Simulation summary

crystal; case; method; remark; NQCC C_Q for ¹⁷O [MHz]
gallium zinc oxide (amorphous, 1 Ga per 5 Zn); "O atom (bonded to 2 Ga and 2 Zn; 2.67 Å from the defect) at an O vacancy holding one H (charge -1; as H on metal; the missing O was bonded to 1 Ga and 3 Zn; nearest metals Ga at 1.6 Å, Zn at 1.7 Å, Zn at 2.1 Å, Zn at 2.2 Å and Zn at 3.0 Å)"; HSE06 on r²SCAN geometries; "such values missed their lab check; a learned potential made the glass; it may ionize in a larger cell; metals trap two of the electrons, and in HSE06 such forms are almost never as stable as charge +1"; 3.65